Simulation summary

[DFT-PBEsol] intermetallic Mn₂Ga₅ (100) (space group P4/mbm), film thickness 13.0 Å: average nearest-neighbor distance ⟨dNN⟩ = 2.557 Å, extent of the slab's atomic coordinates along the surface normal = 12.40 Å, minimum interatomic distance = 2.507 Å
[DFT-r2SCAN] intermetallic Ag₈In₃ (100) (space group C2/m), film thickness 9.0 Å: average nearest-neighbor distance ⟨dNN⟩ = 2.865 Å, extent of the slab's atomic coordinates along the surface normal = 8.162 Å, minimum interatomic distance = 2.793 Å
[DFT-PBEsol] V3Mn2Co (space group P4/mmm), (110) surface, 8.1 Å film: average nearest-neighbor distance ⟨dNN⟩ = 2.367 Å, extent of the slab's atomic coordinates along the surface normal = 6.119 Å, minimum interatomic distance = 2.273 Å
[DFT-r2SCAN] intermetallic Zr₅Ru (100) (space group C2/m), film thickness 5.1 Å: average nearest-neighbor distance ⟨dNN⟩ = 2.826 Å, extent of the slab's atomic coordinates along the surface normal = 3.062 Å, minimum interatomic distance = 2.777 Å
[DFT-PBEsol] Y₂TeSe (112̄0) (space group P6₃/mmc), film thickness 10.2 Å: average nearest-neighbor distance ⟨dNN⟩ = 2.809 Å, extent of the slab's atomic coordinates along the surface normal = 8.540 Å, minimum interatomic distance = 2.697 Å
[DFT-r2SCAN] BaNiCu2 (space group R3m), (11-20) surface, 8.3 Å film: average nearest-neighbor distance ⟨dNN⟩ = 2.488 Å, extent of the slab's atomic coordinates along the surface normal = 7.335 Å, minimum interatomic distance = 2.346 Å
[DFT-HSE06] cadmium zinc selenide (CdZnSe₂) (space group Pmn2₁), (100) face, film thickness 6.2 Å: average nearest-neighbor distance ⟨dNN⟩ = 2.464 Å, extent of the slab's atomic coordinates along the surface normal = 4.603 Å, minimum interatomic distance = 2.384 Å
[DFT-PBEsol] zinc vanadium oxide (ZnV₂O₆) (space group Amm2), (110) face, film thickness 7.4 Å: average nearest-neighbor distance ⟨dNN⟩ = 1.710 Å, extent of the slab's atomic coordinates along the surface normal = 6.716 Å, minimum interatomic distance = 1.586 Å
[DFT-r2SCAN] Y4SeS2 (space group R-3m), (11-20) surface, 9.6 Å film: average nearest-neighbor distance ⟨dNN⟩ = 2.708 Å, extent of the slab's atomic coordinates along the surface normal = 8.222 Å, minimum interatomic distance = 2.594 Å
[DFT-r2SCAN] zirconium indium nitride (Zr₆In₂N) (space group Fm3̄m), (111) face, film thickness 20.6 Å: average nearest-neighbor distance ⟨dNN⟩ = 2.461 Å, extent of the slab's atomic coordinates along the surface normal = 18.51 Å, minimum interatomic distance = 2.207 Å
[DFT-PBEsol] CaAu2GaAl, (100) film, about 8 Å thick, with In for the outermost Al: average nearest-neighbor distance ⟨dNN⟩ = 2.681 Å, thickness t measured between outermost atomic centres = 7.175 Å, distance from a substituted site to the nearest host atom in the film = 2.776 Å
[DFT-PBEsol] Zr2PtGe, (010) film, about 8 Å thick (on the ordered crystal's own axes), with Pd for the outermost Pt: average nearest-neighbor distance ⟨dNN⟩ = 2.636 Å, thickness t measured between outermost atomic centres = 6.149 Å, distance from a substituted site to the nearest host atom in the film = 2.663 Å
[DFT-r2SCAN] intermetallic MgYAl₄ (100) (space group Immm), film thickness 4.5 Å: average nearest-neighbor distance ⟨dNN⟩ = 2.805 Å, extent of the slab's atomic coordinates along the surface normal = 2.607 Å, minimum interatomic distance = 2.673 Å
[DFT-r2SCAN] intermetallic V₅Cr₄Zn (110) (space group P4/mmm), film thickness 8.2 Å: average nearest-neighbor distance ⟨dNN⟩ = 2.410 Å, extent of the slab's atomic coordinates along the surface normal = 6.433 Å, minimum interatomic distance = 2.330 Å
[DFT-HSE06] magnesium cadmium telluride (Mg₂CdTe₃) (space group Cc), (010) face, film thickness 13.7 Å: average nearest-neighbor distance ⟨dNN⟩ = 2.770 Å, extent of the slab's atomic coordinates along the surface normal = 11.83 Å, minimum interatomic distance = 2.729 Å
[DFT-r2SCAN] Sr2N2Cl (space group C2/c), (010) surface, 6.1 Å film: average nearest-neighbor distance ⟨dNN⟩ = 2.095 Å, extent of the slab's atomic coordinates along the surface normal = 4.650 Å, minimum interatomic distance = 1.284 Å